Simulation summary

crystal & case & functional & remark & shortest Mo-N distance from the solute [Å] & shortest Mo-Cu distance from the solute [Å] & net atomic charge of the Mo solute (Bader) [e] & Hirshfeld magnetic moment of the Mo solute [μ_B] & Voronoi volume of the Mo solute [Å3] \\
\hline
molybdenum at the coincidence-lattice interface of copper (111) with the nitrogen-terminated (111) face of TiN & preferred site, area per solute 0.66 nm², surface cell ratio 4:3, relative rotation 30°, residual TiN strain -2.4% / -2.4% & r²SCAN & an idealized interface, with no sites tried inside the TiN; the two sides sheared, so it depends on the coverage & 1.99 & 2.57 & 1.28 & 0.00 & 11.1 \\